Computed values

An In atom (neighbours O at 2.10, 2.19, 2.28, 2.32 and 2.42 Å; H at 1.77 Å; nearest metal Ga at 3.10 Å; 1.77 Å from the defect) at interstitial H (charge -1; as H on metal; nearest metals In at 1.8 Å, In at 2.2 Å, Zn at 2.4 Å, In at 2.5 Å and In at 3.1 Å) in amorphous In-Ga-Zn-O (In:Ga:Zn = 4:2:3) was studied in r2SCAN ΔSCF (remark: not checked against measurements; a learned potential made the glass; usually not the lowest form at this charge; without the cell's charged background, about 0.2 eV higher per unit of positive charge), where its In 3d BE shift vs. mean In BE of the defect-free film equals 0.19 eV.

Within r2SCAN+rVV10, an adsorbed silver cluster of 3 atoms on clean TiN(100) (lowest-energy flat-lying configuration) is found to have a minimum Ag–Ag distance within the cluster of 2.64 Å, a distance to the nearest surface N atom of 2.40 Å, a Σq_Bader over the cluster atoms of -0.54 e, a net Hirshfeld spin moment of the cluster of 0.0 μB and a cluster/support interaction energy with the isolated cluster kept at its adsorbed geometry (positive for attraction) of 3.26 eV.

AlFI2/NiAl(110) with mixed Al/Ni termination was studied in detailed balance with unit sticking on RPBE//rev-vdW-DF2 (remark: the same calculation in rev-vdW-DF2 missed its lab check on binding energies; a bond is so stretched that an adsorbate may be little more than its pieces; some starts fell apart, so it may be short-lived), where its log10 of the rate constant for desorption in s⁻¹ at 200 °C equals 7.1, its log10 of the rate constant for desorption in s⁻¹ at 300 °C equals 8.9 and its log10 of the rate constant for desorption in s⁻¹ at 400 °C equals 10.1.

Within transition-state theory on HSE06-D3(BJ)//r2SCAN+rVV10 with a ωB97M-V cluster correction, the etch step (*O)Si(OH)3 + H2O(g) → *OH + Si(OH)4(g) (H2O breaking the last Si-O back bond; once the site has reacted with 2 H2O) on a-SiO2 (4.1 OH/nm²) (reacting Si initially has O nearest neighbors at 1.62, 1.63, 1.63 and 1.63 Å and loses its bond to the one at 1.63 Å, 1.45 nm² cell) (remark: r2SCAN+rVV10 missed its lab check on barriers; a higher saddle may lie on the way; one patch of a glass that a learned potential made; one site of one small amorphous model; the surface is metastable, as it has a lower form) is found to have a log10 of the reaction rate per free site in s⁻¹ from the gas phase at 1 Torr and 25 °C of -16.4, a log10 of the reaction rate per free site in s⁻¹ from the gas phase at 1 Torr and 250 °C of -8.8, a log10 of the reaction rate per free site in s⁻¹ from the gas phase at 1 Torr and 600 °C of -4.6, a common logarithm of the rate coefficient in s⁻¹ for crossing the barrier from the adsorbed state at 25 °C of -15.5, a common logarithm of the rate coefficient in s⁻¹ for crossing the barrier from the adsorbed state at 250 °C of -3.8 and a common logarithm of the rate coefficient in s⁻¹ for crossing the barrier from the adsorbed state at 600 °C of 2.4.

Within PBE0-D3(BJ)/SMD//B3LYP-D4, the Si-C bond-breaking step in wet etching of low-k OSG (modeled by the Si(OSiH3)2(OH)-CH3 cluster) by aqueous F⁻ (extra explicit waters: 3, etchant: 1 M, mechanism: associative) (remark: this method missed its lab check; the change with temperature is unreliable) is found to have a log10 of the per-bond transition state theory rate in s⁻¹ at 80 °C in 1 M etchant of -14.0.

Ge-doped Pca21 ZrO2, 6.25% of cation sites, with (010)-layered dopants occupying adjacent cation planes in sequence (zero external stress, Zr30Ge2O64 periodic cell, one domain, index 1 for the long axis and 3 for the polar axis, pointing along P relative to fluorite) was studied in LDA (remark: not checked against measurements), where its elastic constant C44 equals 73 GPa, its elastic constant C55 equals 68 GPa and its elastic constant C66 equals 111 GPa.

Within DLPNO-CCSD(T)/CBS//B3LYP-D4 plus ωB97M-V/SMD solvation, the reaction of H3O⁺(aq) with the GaAs model cluster Ga(OH)2(H2O)-AsH2 that hydrolyzes the Ga–As bond (no further explicit waters, etchant at 1 mol/L, hydrolysis) (remark: this method missed its lab check; the change with temperature is unreliable; the metal has fewer neighbors than in many solids, so may react far more easily than its film; the metal may hold too few waters; with so few waters the separated reactants lie too high, so the etchant seems too reactive; ωB97M-V's barriers on metals are below measured ones) is found to have a log10 of the per-bond transition state theory rate in s⁻¹ at 80 °C in 1 M etchant of 0.4 and a log10 of the per-bond transition state theory rate in s⁻¹ at 160 °C in 1 M etchant of 2.8.

gaseous Zr(NMe2)3(OMe) was studied in PBE0-D3(BJ), where its μ equals 0.32 D, its HOMO energy level equals -5.88 eV, its calculated H-L gap equals 5.57 eV, its ZPVE equals 746.6 kJ/mol, its S° at T = 298 K equals 607 J/(mol K) and its wavenumber of the strongest IR-active mode in the harmonic approximation equals 2963 1/cm.

Within rev-vdW-DF2, Ru(10-11) with one Ru atom 2.3 Å below the surface replaced by Ge (remark: this method missed its lab check on pure metals) is found to have an E_f(Ge_Ru) with respect to solid Ge and Ru of 0.46 eV and an energy change on moving the impurity to this site from an equivalent site 4.4 Å below the surface of 0.18 eV.

The etch step (*N)3SiF + HF(g) + NH3(g) → (*N)2SiF2 + *NH + NH3(g) (HF breaking the Si-N back bond, with NH3 as the proton's relay) on amorphous Si3N4 with 4.3 NH2 and 4.3 NH per nm² (at the Si that starts bonded to F at 1.60, N at 1.73, N at 1.76 and N at 1.78 Å, whose 1.73 Å bond breaks, 1.16 nm² cell) was studied in r2SCAN+rVV10 (remark: one patch of a glass that a learned potential made; one site of one small amorphous model; the surface is metastable, as it has a lower form), where its ΔZPE for co-adsorption of both molecules prior to reaction equals 0.15 eV.

an isolated neutral B–Kr atom pair (lowest state found, V(r)/(Z_1Z_2e²/4πε_0r)) was studied in scalar-relativistic r2SCAN (remark: not checked against measurements), where its ratio of the interatomic potential to the unscreened nuclear Coulomb repulsion at 0.125 Å equals 0.413, its ratio of the interatomic potential to the unscreened nuclear Coulomb repulsion at 0.15 Å equals 0.358, its ratio of the interatomic potential to the unscreened nuclear Coulomb repulsion at 0.2 Å equals 0.274, its ratio of the interatomic potential to the unscreened nuclear Coulomb repulsion at 0.25 Å equals 0.219, its ratio of the interatomic potential to the unscreened nuclear Coulomb repulsion at 0.3 Å equals 0.181 and its ratio of the interatomic potential to the unscreened nuclear Coulomb repulsion at 0.35 Å equals 0.149.

Within r²SCAN, an O vacancy holding one H (charge 0; as H on metal; the missing O was bonded to 1 Ga and 3 Zn; nearest metals Ga at 1.7 Å, Zn at 2.0 Å, Zn at 2.0 Å, Zn at 2.2 Å and Zn at 3.1 Å) in Ga-Zn-O in the amorphous phase (Ga:Zn at. ratio 1:5) (remark: not checked against measurements; a learned potential made the glass; this form is never the stable one in HSE06) is found to have an rms width of the whole ESR spectrum from In, Ga and H hyperfine coupling of 62.3 mT, a standard deviation of the full EPR spectrum due to In, Ga and H hyperfine splittings excluding the largest-contributing nucleus of 1.6 mT and a participation ratio (PR) of the spin density as a fraction of a roughly 150-atom cell of 0.052.

Within r2SCAN+rVV10 + transition-state theory with a kT/h prefactor, a regular Si-O bond near the interface of SiO2 on Si0.75Ge0.25(001) strained to Si (0.6 Å into the Si0.75Ge0.25 from interface 1, total charge 0, reaction: Si-O + H2 → Si-H + H-O) (remark: one path at one site in one model; not checked against measurements) is found to have a log10(k_reverse [s⁻¹]) at 125 °C, incl. ZPE of 7.1 and a log10(k_reverse [s⁻¹]) at 400 °C, incl. ZPE of 9.7.

Within HSE06 ΔSCF, a Zr atom (bonded to 6 O at 1.97 to 2.21 Å; 4.9 Å into the amorphous Hf0.5Zr0.5O2 from the SiO2/Hf0.5Zr0.5O2 interface nearest the channel's upper face) in a stack of Hf0.5Zr0.5O2/SiO2 on Si(001) (remark: atoms' shifts narrowly missed their lab check; one small model of the interface; a final state kept from drawing electrons into an empty level) is found to have a core-level shift (CLS) of Zr 3d from its mean binding energy at interior sites of the amorphous Hf0.5Zr0.5O2 of -0.04 eV.

An O atom (bonded to 1 In and 2 Ga; 1.73 Å from the defect) at interstitial H (charge -1; as a hydroxyl; nearest metals Ga at 2.6 Å, Ga at 2.7 Å, Zn at 2.8 Å, In at 2.9 Å and In at 3.0 Å) in amorphous InGaZnO4 of low density (5.53 g/cm³) was studied in r²SCAN (remark: such values missed their lab check; a learned potential made the glass; metals trap two of the electrons, and in HSE06 such forms are almost never as stable as charge +1; includes a lasting rearrangement of the glass), where its ¹⁷O quadrupole coupling C_Q (eQV_zz/h) equals -4.43 MHz and its electric-field-gradient (EFG) asymmetry η equals 0.41.

Within transition-state theory on optB88-vdW//r2SCAN+rVV10, pentakis(dimethylamido)tantalum adsorbed on a full inhibitor layer of bis(dimethylamino)dimethylsilane (bound by SiMe2(NMe2)2 → SiC4H12N* + C2H6N*; 1.3 per nm²), less one molecule per cell, on W(110) (clean surface) (surface cell area 1.48 nm², p = 10 Pa) (remark: not checked against measurements; its electronic state is in doubt; with estimated vibrations) is found to have a log10(θ) at adsorption-desorption equilibrium for the intact molecule, 250 °C, reactions ignored of -3.8.